LaHgO2Cl (P21/m) / r2SCAN / electron effective mass mn* (density of states) 0.71 m_0 / effective density of states at the conduction band edge at 300 K 1.5e+19 cm⁻³ / energy of the next conduction band above the lowest one 0.84 eV / effective mass (holes) 3.2 m_0 / hole density-of-states effective mass 4.8 m_0 / Nv at 300 K 2.6e+20 cm⁻³
C4H10I3NOPb (P212121) / r2SCAN shifted to the HSE06 gap with spin–orbit coupling / refractive index n along [100] at λ = 589 nm 2.32 / b-axis refractive index at 589 nm 2.25 / refractive index along the c axis at 589 nm 2.13
rubidium vanadium fluoride Rb3VF6 (C2/m) / r2SCAN with spin–orbit coupling / orbital magnetic moment of vanadium with spins along the b axis -0.038 Bohr magnetons / μ_orb of V (spins ∥ [302]) -0.039 Bohr magnetons
Am3O4Br (Cmcm) / r2SCAN / Nv at 300 K 1.1e+21 cm⁻³ / valence-band separation Ev1 − Ev2 within the VBM spin channel 0.00 eV / separation of the valence-band edges of the two spin channels 2.61 eV
La-Y-Sn compound La2YSn7 (Cmmm) / r2SCAN / ε1 at 633 nm -3.3 / imaginary part of the relative permittivity at 633 nm 22
Y-Sc-Pd compound Y3ScPd12 (P4/mmm) / r2SCAN / avg. Bader charge (Y) 1.73 e / avg. Bader charge (Sc) 1.67 e / avg. Bader charge (Pd) -0.57 e
barium manganese carbonate (R-3) / r2SCAN+U / magnetic moment 0.0 μB/atom
RhSn3 (Cmce) / r2SCAN / bare plasma frequency ωpl 3.81 eV / Fermi velocity vF (rms) 6.33 ×10⁵ m/s / resistivity–mean free path product (ρλ) 23.5 ×10⁻¹⁶ Ω m² / smallest intraband plasma frequency 2.40 eV / largest intraband plasma frequency 4.42 eV / figure of merit ρλ along the optimal transport axis 18.2 ×10⁻¹⁶ Ω m²